Calculated properties

crystal  space group  case  theory  remark  result
LaRu2Si2B  P4/mmm  -  PET-OMat-S (machine-learned potential)  -  shear modulus (Hill average) 100.2 GPa; Young's modulus (Hill average) 247.6 GPa; elastic constant C11 343.6 GPa; elastic constant C12 99.01 GPa; elastic constant C13 63.18 GPa; elastic constant C33 280.8 GPa
tetragonal antiperovskite ClHLi2O  -  -  optB88-vdW  without LO-TO splitting  highest zone-center phonon frequency 3518 cm⁻¹
FrI2K2ORb  I4mm, No. 107  -  r2SCAN meta-GGA  doubtful  hole mass (harmonic mean over directions) 2.114 m_e
Cu2Sc3Zr  P4/mmm, No. 123  -1.2% biaxial strain in the (001) plane  LDA (VWN)  -  density of states within about 0.2 eV of the Fermi level 0.967 states/eV per atom
TaZn3  P-6m2, No. 187  -  DFT (PBEsol)  -  density of states within about 0.2 eV of the Fermi level 0.514 states/eV per atom; mean Fermi velocity 5.384 10⁵ m/s; shear modulus (Hill average) 40.17 GPa; Young's modulus (Hill average) 108.6 GPa; elastic constant C11 162.4 GPa; elastic constant C12 125.4 GPa
S4TeZn5  I-4m2, No. 119  -  DFT (PBEsol)  -  lowest optical phonon at the zone centre (negative if imaginary) 49.00 cm⁻¹
Ag3S2SbTe2  C2, No. 5  -  TPSSh  -  calculated band gap 0.58 eV
BaCuSiZn  R3m, No. 160  -  WC  doubtful: it includes the strain energy of another functional's geometry  formation energy -0.24 eV per atom
C3HfZr2  P3m1, No. 156  -  DD-RSH-CAM  -  calculated smallest direct gap 0.839 eV
As2MgSn  Pna2_1, No. 33  -  DFT-LDA  -  volume 27.0 Å³ per atom
Co3Hf2In3Zn3Zr  Imm2, No. 44  -  r2SCAN+rVV10  -  volume 15.8 Å³ per atom
AgPd2Sc  P4/mmm, No. 123  -  r2SCAN+D3(BJ)-ATM+SOC  -  volume 16.1 Å³ per atom
Be5Se2Te3  I-4m2  at 3 GPa  r2SCAN meta-GGA  -  lowest optical phonon at the zone centre (negative if imaginary) 72.50 cm⁻¹; mean lattice thermal conductivity at 300 K 44.90 W/(m K); lattice thermal conductivity across the c axis at 300 K 53.60 W/(m K); mean lattice thermal conductivity at 300 K with a single isotope of each element 67.23 W/(m K)
CsAlBiH  P3m1  -  DFT (PBEsol)  doubtful  static dielectric constant 13.1
Cd3MgO4  Pmmm, No. 47  -  r2SCAN meta-GGA  -  lowest optical phonon at the zone centre (negative if imaginary) 75.62 cm⁻¹
HfInZr  P4/nmm, No. 129  -2.4% biaxial strain in the (110) plane  DFT (PBEsol)  -  density of states within about 0.2 eV of the Fermi level 0.874 states/eV per atom; energy relative to the unstrained cell 20.10 meV/atom; mean in-plane stress, positive in tension -6.367 GPa